DFT results

Calculations on Au in bcc Mo at the Σ = 3 symmetric tilt boundary, GB plane (111), rotation axis [11̄0] (energetically preferred site, 0.69 nm² of boundary area per solute atom) with r²SCAN yield a shortest Au–Mo interatomic distance involving the solute of 2.83 Å, a Bader charge of solute Au of -1.07 e and a gold solute atomic volume from Voronoi analysis of 18.6 Å³.